Within DFT-HSE06, an iridium dopant on a hafnium site (Ir<sub>Hf</sub>) in monoclinic hafnia [#14] (charge 0, spin 1/2, about C1 symmetry, nucleus: Ir with 6 O at 1.94 to 2.13 Å, part of the defect and with the most spin) (remark: transition-metal guests' couplings missed their lab check; the orbital term is left out, and may be large; the isotropic part lacks core polarization; in a test radical the isotropic part was over 25% off the all-electron value) is found to have an anisotropic ¹⁹³Ir hyperfine constant b (A∥ = a + 2b) of -19.9 MHz.